Computed values

Ba2F2ClI [#99], +0.5% uniaxial strain along [110] / DFT-PBEsol / strain energy per atom: 0.098 meV per atom / σ_uniaxial (tensile > 0): 0.222 GPa
NaLaTi2O6 [#123], +1.6% uniaxial strain along [110] / PET-OMAD-S+D3(BJ) (machine-learned potential) / strain energy per atom: 2.314 meV per atom / σ_uniaxial (tensile > 0): 3.827 GPa